Simulation summary

## HfZrS4 (P2/m), sheet, 1 layer
PBE results
remark: doubtful: it includes the strain energy of another functional's geometry
formation energy: -1.58 eV per atom

## HfZrN2 (P-6m2)
revPBE results
remark: doubtful: it includes the strain energy of another functional's geometry
formation energy: -1.71 eV per atom

## PbSeO3 (P21/m), sheet, 1 layer
r²SCAN results
remark: doubtful: it includes the strain energy of another functional's geometry
formation energy: -1.06 eV per atom

## MnCoS2 (R-3m)
LDA results
remark: doubtful: it includes the strain energy of another functional's geometry
formation energy: -0.25 eV per atom

## β-Y2Si2O7
LDA results
remark: doubtful: it includes the strain energy of another functional's geometry
formation energy: -3.62 eV per atom

## NaLaAg2Zn2 (Cm)
PET-OMAD-S (machine-learned potential) results
formation energy: -0.14 eV per atom

## La2ZnHg (Fm-3m)
PET-OMat-S (machine-learned potential) results
formation energy: -0.40 eV per atom

## trigonal SbI3, 2D form, layer count 1
PET-OMat-S+D3(BJ) (machine-learned potential) results
formation energy: -0.60 eV per atom

## 4Hb-TaSe2 (P63/mmc)
r²SCAN+D3(BJ) results
formation energy: -0.92 eV per atom

## Mo3Se2S4 (P1)
SevenNet-l3i5+D3(BJ) (machine-learned potential) results
formation energy: -0.90 eV per atom

## Hf2SnS6 (C2/m)
PBE+D3(BJ) results
formation energy: -1.27 eV per atom

## TiPdAlAs (Pmn21)
PBE results
formation energy: -0.52 eV per atom

## Nb2WCN2 (Amm2)
PBE results
formation energy: -0.77 eV per atom

## ScLaBiAlO6 (R3)
LDA results
formation energy: -3.22 eV per atom

## Sr2TiSnO6 (P4/mmm)
PBEsol results
formation energy: -2.77 eV per atom

## Na6ZnSe4 (P63mc)
r²SCAN results
formation energy: -1.22 eV per atom

## In2B2As3P (Fmm2)
PBE results
formation energy: 0.16 eV per atom

## W2MoReS8, 2D form
MACE-MPA-0 (machine-learned potential) results
formation energy: -0.73 eV per atom

## Zn3Pb (Pm-3m)
PBEsol results
formation energy: 0.23 eV per atom

## LaNiZn (P-62m)
PBE results
remark: doubtful: it includes the strain energy of another functional's geometry
formation energy: -0.32 eV per atom

## NaLi2Cu3Cl6 (P31m)
PET-OMat-S+D3(BJ) (machine-learned potential) results
formation energy: -1.26 eV per atom

## Pt2GeSi (Pmc21)
PET-OMat-S (machine-learned potential) results
formation energy: -0.55 eV per atom

## NbNBr (P3m1), 2D form, layer count 1
PBE+D3(BJ) results
formation energy: -0.64 eV per atom

## NbWS4 (Cm), 2D form, layer count 1
SevenNet-l3i5 (machine-learned potential) results
remark: doubtful: it includes the strain energy of another functional's geometry
formation energy: -0.92 eV per atom

## Nb2Mo2Se5S (Pm)
PET-OMat-S (machine-learned potential) results
formation energy: -0.67 eV per atom

## zinc-blende HgS
PBEsol results
remark: doubtful
formation energy: -0.18 eV per atom
expt.: formation enthalpy -54 kJ/mol (black, cubic, 298 K)

## Ta4W2CN5 (Pm)
PBE results
formation energy: -0.77 eV per atom

## Mo4Te3S5 (Cm)
PBE+D3(BJ) results
formation energy: -0.71 eV per atom

## Zr3GeO8 (P2/m)
rSCAN results
remark: doubtful: it includes the strain energy of another functional's geometry
formation energy: -3.23 eV per atom

## Pt2SSe2Te (P3m1)
r²SCAN results
remark: doubtful: it includes the strain energy of another functional's geometry
formation energy: -0.40 eV per atom

## RuNiSi2 (Pmn21)
PBEsol results
formation energy: -0.66 eV per atom

## ZrTi2Ta2N5 (Immm)
SCAN results
remark: doubtful: it includes the strain energy of another functional's geometry
formation energy: -1.56 eV per atom